Crystal	Symmetry	System	Method	Softest optical mode frequency at q = 0 (negative if unstable) [cm^-1]
intermetallic ScPtPd2	P4/mmm, #123	at a pressure of 15 GPa	r2SCAN	145.0
barium lanthanum tantalum oxide Ba2LaTaO6	C2/m, #12	at a pressure of 5 GPa	r2SCAN	69.66